Crystal	System	Functional	Remark	Result
CHCHCCCHCHC* → CCHCHCC* + C2H2* on Ir(100)	-	r2SCAN+rVV10//rev-vdW-DF2	not checked against measurements	ΔE of reaction with adsorbates at infinite separation -0.14 eV
Si0.5Ge0.5(100)-(2×1) with one F per dimer atom	etch step (*GeF)(*Si)2SiF + F(g) → (*GeF)(*Si)SiF2 + *Si• (F• breaking the Si-Si back bond), r(Si–F) 1.59 Å, r(Si–Si) 2.35 and 2.36 Å, r(Si–Ge) 2.47 Å in the initial state, 1.22 nm² cell	RPBE//r2SCAN+rVV10	not checked against measurements; its electronic state is in doubt; one random arrangement of the alloy	reaction energy relative to the separated reactants -3.23 eV; energy change of reaction from isolated reactants to product, best site found -3.41 eV
Mo(N(CH3)2)4* ⟶ Mo(N(CH3)2)3* + N(CH3)2* over Mo(321) with preadsorbed C at 7.2 atoms nm⁻²	1.67 nm² surface supercell	rev-vdW-DF2	this method puts whole depositions too far uphill; the surface itself rearranges; an adsorbed state may be short-lived	ΔE of reaction with adsorbates at infinite separation -2.89 eV
otherwise H-covered Si(001)-2×1	reaction PHC(CH3)3* → PH2* + CH2C(CH3)2(g) (β-hydride elimination; the group's β H atom goes to the P atom that bore the alkyl) at the two atoms of one dimer (Si-PHC(CH3)3 and Si-H), 2.36 nm² cell	ωB97M-V//r2SCAN+rVV10 with a CCSD(T) cluster correction	not checked against measurements	reaction energy to the separated products 1.22 eV; ΔE_r to the adsorbed product state, prior to desorption 0.88 eV; E_des of the gaseous product 0.34 eV
decomposition of surface-bound CCHCH2O to surface-bound CCHCHO and hydrogen adatom on Pt(111)	-	r2SCAN+rVV10//rev-vdW-DF2	not checked against measurements	ΔE of reaction with adsorbates at infinite separation -0.69 eV
glassy phosphosilicate network of composition Si32P4O74 with 0.125 P atoms per Si	reaction Si-O + H2S → Si-SH + H-O of one molecule with one Si-O bond, representative scissile bond of 1.61 Å, attacked Si center 4-fold coordinated by O, departing O 2-fold by Si with a bond angle of 158°	PBE0-D3(BJ) on r2SCAN+rVV10 geometries	the same calculation in r2SCAN+rVV10 missed its lab check on reaction energies; the glass is a bond-switching model	reaction energy relative to the gas-phase molecule and the pristine glass (negative = exothermic) 0.88 eV
reaction Hf(NH2)(Cp)* → HfCp(NH)* + H* on Hf/N-terminated HfN(100)	-	r2SCAN+rVV10//rev-vdW-DF2	this method puts whole depositions too far uphill	ΔE of reaction with adsorbates at infinite separation -0.42 eV
amorphous SiO2 with 4.1 OH per nm²	reaction O-H* + O-GeMe3* → (O)2GeMe2* + CH4 (later ligand exchange; following O-H* + GeMe4 → O-GeMe3* + CH4; the grafted Ge is bonded to one O of the surface), 1.45 nm² cell	HSE06-D3(BJ)//r2SCAN+rVV10 with a CCSD(T) cluster correction	not checked against measurements; one patch of a glass that a learned potential made	reaction energy to the separated products -0.21 eV; energy change to the adsorbed products, before desorption -0.33 eV; desorption energy E_des of the gaseous product 0.12 eV